DFT results

[DFT-HSE06] NaCaTaS4 (Pnma, orthorhombic): calculated direct band gap = 3.66 eV
[DFT-HSE06] Ho2MgTiO6 (P21/m, monoclinic) (remark: 4f levels left out): calculated direct band gap = 4.88 eV